Compound, System, Functional, Remark, Result
reaction Cu(iPr-amd)* → Cu* + iPr-amd* on Al-terminated θ-CuAl2(001) precovered with 21.9 Cu per nm², "1.83 nm² cell, iPr-amd: N,N'-diisopropylacetamidinate", harmonic transition-state theory on rev-vdW-DF2, "this method missed its lab check on clean surfaces' barriers; the saddle has no imaginary mode on a rigid slab; the surface itself rearranges; counts from the reactant's rearranged layer; the layer is metastable; may be too fast, as any rise to the separated fragments isn't counted", log10 of the probability of reaction per surface impingement from the gas at 300 °C 0.0
CH₃OH* → CH₃O* + H* on ethylbenzene-precovered Ru(0001) (1.3 molecules/nm²), "1.59 nm² cell, PhEt: ethylbenzene", harmonic transition-state theory on rev-vdW-DF2, this method missed its lab check on clean surfaces' barriers; any barrier to entering the layer is left out, "base-10 logarithm of the reaction probability per incident gas molecule at 300 °C, if not blocked by the layer -1.4"
splitting of adsorbed CO into carbon and oxygen adatoms on the (110) surface of molybdenum precovered with 7.1 CO per square nanometer, lateral cell area: 1.12 nm², harmonic transition-state theory on optB88-vdW//rev-vdW-DF2, "the same calculation in rev-vdW-DF2 missed its lab check on clean surfaces' barriers; the barrier may be too high, as the path starts above the reactants' lowest state; any barrier to entering the layer is left out", "base-10 logarithm of the reaction probability per incident gas molecule at 300 °C, if not blocked by the layer -0.5"
the reaction Rh(cod)(Cp)* → Rh(cyclo[CCHCHCHCH])(cod)* + H* on Rh(111) precovered with 5.1 H per nm², "1.57 nm² cell, cod: 1,5-cyclooctadiene", harmonic transition-state theory on r2SCAN+rVV10//rev-vdW-DF2, "the same calculation in rev-vdW-DF2 missed its lab check on clean surfaces' barriers; the barrier may be too high, as the path starts above the reactants' lowest state; any barrier to entering the layer is left out; the slab's lower magnetic state isn't used; may be too fast, as any rise to the separated fragments isn't counted", "base-10 logarithm of the reaction probability per incident gas molecule at 300 °C, if not blocked by the layer 0.0"
Ir(111) surface step NH₃(a) → NH₂(a) + H(a) (1.2 MeCp/nm² preadsorbed), lateral cell area: 1.61 nm², harmonic transition-state theory on RPBE//rev-vdW-DF2, any barrier to entering the layer is left out, "base-10 logarithm of the reaction probability per incident gas molecule at 300 °C, if not blocked by the layer -9.0"
the reaction AlFI2* → AlFI* + I* on Al/Co-terminated CoAl(110), -, harmonic transition-state theory on optB88-vdW//rev-vdW-DF2, the same calculation in rev-vdW-DF2 missed its lab check on barriers, log10 of the probability of reaction per surface impingement from the gas at 300 °C 0.0
reaction TaCp(CO)4* → TaCp(CO)3* + CO* on Si-terminated TaSi2(10-12), -, harmonic transition-state theory on RPBE//rev-vdW-DF2, "no saddle, and the path may rise further", log10 of the probability of reaction per surface impingement from the gas at 300 °C -21.1